Computed values

r²SCAN gives Hf2Pt3Cu3 (Pmmm) a near-Fermi-level density of states (DOS, window half-width ≈ 0.2 eV) of 0.645 states/eV per atom.
mBJ gives Sr2Sc2O5 (P4/mmm) (-3% uniaxial strain along [100]) an average electron effective mass of 0.86 m0.
HSE06+D3 gives C7BrF4N (Pna2_1) (at 4 GPa) a calculated minimum direct band gap of 3.956 eV and a hole effective mass (harmonic mean over directions) of 2.088 m0.
optB88-vdW gives Au2InGa4 (C2/m) a near-Fermi-level density of states (DOS, window half-width ≈ 0.2 eV) of 0.344 states/eV per atom.
MACE-MPA-0+D3(BJ) (machine-learned potential) gives Pb2Lu2ZnW2O12 (R-3) (remark: without LO-TO splitting) a highest-frequency Γ mode without LO–TO splitting of 792 cm⁻¹.
rigid-ion Morse (force field) predicts that Mg4SiGeO8 (F-43m) (+1.5% biaxial strain in the (001) plane, other dimensions held) has a strain energy of 5.292 meV atom⁻¹ and an average in-plane stress (σxx + σyy)/2 (tensile > 0) of 5.383 GPa.
HSE06 predicts that ZrPdSi (P6_3mc) has a near-Fermi-level density of states (DOS, window half-width ≈ 0.2 eV) of 0.188 states/eV per atom.
PET-MAD-S 1.6 (machine-learned potential) predicts that VTi5C6 (C2/m) has a formation energy from the elements of -0.98 eV/atom.
HSE06 gives KHBr2 (I4/mcm) (+4.5% shear strain between [001] and [100]) an average electron effective mass of 0.35 m0.
LDA+SOC gives CsKCa2As2 (P4mm) a C13 of 18.23 GPa, a C33 of 41.62 GPa, a C44 of 3.42 GPa, a Voigt-Reuss-Hill Poisson ratio ν_VRH of 0.339, a polycrystalline longitudinal sound velocity of 3.328 km/s and a polycrystalline shear wave velocity of 1.641 km/s.
DSH predicts that C16H4Cl4N4 (P-1) (at 6 GPa) has a calculated electronic band gap of 2.65 eV.
r²SCAN gives Ru7Al (Fm-3m) (+2.25% shear strain between [110] and [001]) a shearing stress (τ) of 4.071 GPa.